Simulation summary

We ran PBEsol on TaCr7 (No. 139) and found that its calculated band gap is 0.00 eV.

When AlHBr (No. 71) is calculated with HSE06, the calculated band gap is 0.95 eV.

When Ag2HgSnS4 (I-42m) is calculated with HSE06, the calculated band gap is 1.01 eV. Measurements on Ag2HgSnS4 (orthorhombic) find a band gap of 1.38 eV (298 K).

When MoPt2-type VNi2 is calculated with HISS, the calculated band gap is 0.00 eV.

When SiF4 (I-43m) is calculated with DD-r²SCANH, the calculated band gap is 15.44 eV.

We ran HISS on SrZn5 (No. 191) and found that its calculated band gap is 0.00 eV.

When InAl2As2Sb (No. 156) is calculated with HSE06, the calculated band gap is 0.97 eV.

When SnHfO3 (No. 160) is calculated with r2SCAN, the calculated band gap is 3.19 eV.

When SrAg2Te2 (P-3m1) is calculated with optB88-vdW, the calculated band gap is 0.95 eV.

We ran HISS on YNi2Si2 (No. 139) and found that its calculated band gap is 0.00 eV.

We ran HSE06 on Sc2ZnGeO6 (R3) and found that its calculated band gap is 5.28 eV.

When MgZr3C (No. 221) is calculated with LDA, the calculated band gap is 0.00 eV.

When RbHS (No. 11) (biaxially strained by +0.75% in the (010) plane) is calculated with HSE06, the calculated band gap is 4.22 eV.

When FeCo4Mn (No. 156) is calculated with PBEsol+DMFT, the calculated band gap is 0.00 eV.

We ran r²SCAN+SOC on NbRu2 (No. 139) (keeping the MoRu2 lattice) and found that its calculated band gap is 0.00 eV.

We ran PBE0 on YGaSe3 (No. 156) (keeping the YInSe3 lattice) and found that its calculated band gap is 1.43 eV.

When T′-phase La2CuO4 (biaxially strained by -1% in the (001) plane) is calculated with LDA, the calculated band gap is 0.00 eV.

When ZrNi2Ge (No. 194) is calculated with HSE06, the calculated band gap is 0.00 eV.

We ran WC on SrCa5P3At3 (No. 8) and found that its calculated band gap is 1.65 eV.

When HfZr2Ru3Fe3Si3 (No. 44) is calculated with TM, the calculated band gap is 0.50 eV.

When BiAsO4 (No. 60) is calculated with r²SCAN+D3(BJ), the calculated band gap is 3.55 eV.

We ran GW (G₀W₀@HSE06) on ordered Mg0.5Zn0.5S0.25Se0.75 (No. 160) (keeping the Cd2Zn2SSe3 lattice) and found that its calculated band gap is 3.18 eV.

When ordered CdS0.25Te0.75 (No. 121) is calculated with PBEsol, the calculated band gap is 0.62 eV.

When Rb2MnI4 (No. 139) (biaxially strained by -0.75% in the (001) plane) is calculated with M06-SX, the calculated band gap is 4.02 eV.

When B3N2P (Imm2) (+2.4% biaxial strain in the (100) plane) is calculated with AM05, the calculated band gap is 0.21 eV.

We ran HSE06 on ordered CdS0.5Te0.5 (No. 160) and found that its calculated band gap is 0.87 eV.

We ran evGW@r²SCAN on SrLa2S2F4 (No. 139) (biaxially strained by -0.5% in the (001) plane) and found that its calculated band gap is 4.33 eV.

We ran r²SCAN+rVV10 on NaCa2InBr6 (No. 146) and found that its calculated band gap is 3.51 eV.

We ran HSE06 on Pb3SSe2 (No. 15) and found that its calculated band gap is 0.82 eV.

When NbWSSe3 (No. 156) (external pressure of 8 GPa) is calculated with rVV10, the calculated band gap is 0.00 eV.

When ordered Sr0.5Ca0.5SnO3 (No. 38) is calculated with HSE06, the calculated band gap is 4.25 eV.

We ran N12-SX on MgAgAs-type TiPtGe (+3% biaxial strain parallel to (110), zero out-of-plane strain) and found that its calculated band gap is 1.53 eV.